Calculated properties

crystal & case & theory & remark & initial-state Bader charge of Ir (no core hole) [e] & atoms-in-molecules (AIM) charge on Ir with the core vacancy present and its charge counted [e] \\
\hline
Ir(111), with a quarter layer of O in fcc hollows (2×2) & surface Ir atom (bonded to 9 Ir, and to C of the adsorbate; 1.0 Å below the adsorbate-free surface's top heavy atom) beside intact adsorbed Mo(CO)6, coverage 0.98 per nm² & r²SCAN on r²SCAN+rVV10 geometries & partly dissociated, with a bond stretched by over 18%; at best metastable, as a reacted form is lower; a bond of the surface opens & 0.12 & -0.06 \\